Crystal	Symmetry	Case	Theory	Remark	Vacuum work function [eV]
tetragonal Ti-W-Zn compound Ti5WZn2(100) surface	I4/mmm	6.8 Å thin film	DFT-r2SCAN	-	4.34
hexagonal chromium gold gallium carbide Cr4AuGaC2(11-20) surface	P-6m2	5.7 Å thin film	DFT-r2SCAN	doubtful	4.26
Pt4CuGa	C2/m	(100) surface, 11.0 Å film	DFT-r2SCAN	-	5.58
tetragonal Y4SiGeS2(100) surface	I-4m2	14.1 Å thin film	r2SCAN+SOC	-	3.75
Fe-Co compound Fe3Co4	-	(001)-cut slab, around 10 Å thick, {100} surface in the parent cubic setting, substitutional Ni on the outermost Co sites	DFT-HSE06	doubtful: the cells may be in different spin or electronic states, so their differences needn't come from the stated change	3.55
tetragonal Nb-Mn-Al compound Nb4Mn5Al(110) surface	P4/mmm	6.4 Å thin film	DFT-r2SCAN	doubtful	4.42
NbW5Mo4	P4/mmm	(110) surface, 8.9 Å film	r2SCAN+SOC	-	4.74
orthorhombic argentic fluoride (AgF2)	Pbcn	(010) slab, 10.6 Å thin film	DFT-r2SCAN	doubtful	7.41
tetragonal Au-Cu-Zn compound AuCu2Zn(100) surface	I-4m2	9.4 Å thin film	optB88-vdW	-	4.83
tetragonal La-Ag-Sn compound LaAg2Sn2(100) surface	I4/mmm	6.8 Å thin film	DFT-r2SCAN	-	3.84
trigonal LaSc2NO2(11-20) surface	P-3m1	8.0 Å thin film	DFT-PBEsol	-	2.57
orthorhombic Zr2BN(100) surface	Cmcm	8.3 Å thin film	DFT-PBEsol	-	3.64
Ag4Cu	P4/nmm	(110) surface, 8.1 Å film	DFT-HSE06	-	4.08
Zr2AgZn6	P6/mmm	(11-20) surface, 7.6 Å film	DFT-PBEsol	-	4.55
tetragonal tungsten arsenide W5As4(110) surface	I4/m	13.6 Å thin film	r2SCAN+SOC	-	4.13
tetragonal Sc-Ag-Ga compound Sc2AgGa(110) surface	P4/mmm	7.0 Å thin film	DFT (LDA)	-	3.93
tetragonal Au-Cu compound Au5Cu3(110) surface	P4/mmm	6.0 Å thin film	AM05	-	4.96
tetragonal La3Cu4P4O2(101) surface	I4/mmm	11.8 Å thin film	DFT-HSE06	doubtful	4.27
TaPd8	I4/mmm	(100) surface, 4.1 Å film	DFT-r2SCAN	-	4.62
monoclinic Sr-Pt-Sn compound Sr2Pt2Sn(100) surface	C2/c	9.8 Å thin film	DFT-r2SCAN	-	2.63
tetragonal Nb-W-Mo compound Nb2WMo(110) surface	P4/mmm	4.5 Å thin film	BEEF-vdW	-	4.59
trigonal Y-Pd-Zn compound Y3Pd2Zn(10-10) surface	P-3m1	4.3 Å thin film	DFT-HSE06	-	2.95
orthorhombic zirconium nickel boride ZrNi5B2(100) surface	Immm	8.4 Å thin film	r2SCAN+SOC	-	4.43
tetragonal Pt-Ag compound Pt2Ag3(110) surface	P42/m	8.9 Å thin film	DFT-PBEsol	-	4.83
MgNi2In4	R-3m	(10-11) surface, 3.7 Å film	DFT-PBEsol	-	4.00
titanium vanadium selenide TiV2Se6	-	Bi_V center in a sheet, substitution level 1/6	DFT-HSE06	doubtful: this k-mesh is coarse for a metal	5.52
AuCuIn	I4mm	(100) surface, 8.5 Å film	optB88-vdW	-	4.30
SrAuCuGe2	I-4m2	(100) surface, 6.5 Å film	DFT-r2SCAN	-	3.89
tetragonal hafnium antimonide Hf2Sb(001) surface	I4/mmm	4.7 Å thin film	DFT-r2SCAN	-	3.53
rhombohedral V-Mo compound VMo6(10-11) surface	R-3m	11.2 Å thin film	DFT-r2SCAN	-	3.92
trigonal cobalt monoaluminide (CoAl)	P3m1	(11-20) slab, 6.7 Å thin film	DFT-PBEsol	-	4.25
Fe2C	Pbcm	(010) surface, 4.9 Å film	DFT-r2SCAN	-	4.76